First-principles data

formula  symmetry  case  theory  remark  result
initially bare GaAs(110), after adsorbing 13.3 H per nm²  -  1.35 nm² cell  r2SCAN+rVV10  a rebuilt layer, which a real surface needn't reach  pre-modification mean Bader charge of surface As that becomes bonded to 1 added H -0.65 e; mean net atomic charge (Bader) after modification, surface As with 1 added H neighbors -0.32 e; mean d(As–Ga) of intact back bonds, pre-modification, surface As receiving 1 added H 2.438 Å; mean bond distance from surface As carrying 1 added H to its back-bonded Ga neighbors, intact bonds, after modification 2.454 Å
monolayer WS2 on a polar monolayer of α-In2Se3  -  √7×√7 on 2×2 cells, rotated by 19°, the polar layer strained to fit, the polar layer's dipole towards WS2, which lies on its fourfold side  rev-vdW-DF2  not checked against measurements  vacuum-aligned VBM (upper-side vacuum) -5.530 eV; CBM vs. vacuum (top surface) -4.764 eV
H-terminated Ge(100)-(2×1) (one H per dimer atom)  -  etch step (*Ge)2(*GeH)Ge• + CH2F2(g) → (*Ge)2(*GeH)GeF + CH2F(g) (the dangling bond taking F from CH2F2), lateral cell size: 1.28 nm²  r2SCAN+rVV10  not checked against measurements  E_ads of the reactant (negative if bound) -0.22 eV; E_rxn (non-interacting products minus non-interacting reactants) 0.30 eV; ΔE_rxn from isolated reactants to adsorbed products (before desorption) 0.04 eV; desorption energy E_des of the volatile product 0.26 eV
monoclinic ZrO2  -  substitutional N impurity at the O site paired with a substitutional Ga impurity at the Zr site, charge +1, spin 1/2, on the O site with 3 Zr at a mean 2.09 Å, about C1 symmetry, nucleus: Zr with 6 O at 2.03 to 2.30 Å and 1 N at 2.23 Å, 2.23 Å from the atom with the most spin  HSE  this charge is never the stable one; the isotropic part lacks core polarization  axial hyperfine parameter b of ⁹¹Zr (defined by A∥ = a + 2b) 0.50 MHz
Ru(0001) (clean)  -  band of the C-H stretch of CH3 bonded to Si (the lower in wavenumber of 2 such; one mode per cell) at the reacting site after the step SiMe3* → SiMe2* + Me* (earlier: SiMe3(NMe2) dissociates at its bond to NMe2), slab model with a cell area of 1.0 nm²  GGA-PBEsol  the product may have lower forms  average length of the stretching bonds 1.140 Å
wurtzite AlN  P63mc, hexagonal  substitutional Si impurity at the Al site paired with a substitutional Ga impurity at the Al site, charge state -1  r²SCAN  -  Bader partial charge q on one nitrogen atom lying 1.1 Å from the defect center -2.31 e; Bader partial charge q on one nitrogen atom lying 2.1 Å from the defect center -2.40 e; mean QTAIM charge q(Al) of 2 atoms 2.6 Å from the centre of the defect 2.41 e; mean QTAIM charge q(N) of 2 atoms 2.6 Å from the centre of the defect -2.25 e; mean QTAIM charge q(N) of 2 atoms 2.9 Å from the centre of the defect -2.41 e; Bader partial charge q on one aluminum atom lying 3.7 Å from the defect center 2.40 e
polar orthorhombic (Pca21) Hf0.5Zr0.5O2 with Ca on 6.25% of the cation sites and compensating vacancies on 3.12% of the O sites  -  (111) film at 0% biaxial strain, one quasi-random Hf15Zr15Ca2O62 cell, uniform polarization reversal with the polar and spacer layers swapping roles  r2SCAN+rVV10  this method missed its lab check; real films switch at far lower fields  ideal coercive field from the steepest point of the switching energy profile, forward 7.9 MV/cm; backward-switching intrinsic Ec, from the steepest gradient of the energy–polarization path 3.9 MV/cm
amorphous InGaZnO_x (In/Ga/Zn molar ratio 1/4/1)  -  Ga atom (bonded to 4 O; 3.92 Å from the defect) at an O vacancy with one H 2.5 Å away (charge +1; as H on metal; the missing O was bonded to 3 Ga; the metals nearest to the vacant site are Ga at 1.8 Å, Ga at 2.2 Å, Ga at 2.3 Å, Zn at 2.8 Å and Ga at 3.1 Å)  r²SCAN  not checked against measurements; a learned potential made the glass; without the cell's charged background, about 0.2 eV higher per unit of positive charge; with the core hole its sign may differ  initial-state contribution to the Ga 1s binding energy shift from the average over Ga atoms in the defect-free film 0.07 eV; initial-state Ga 1s core-level binding energy shift relative to the same atom in the defect-free structure 0.09 eV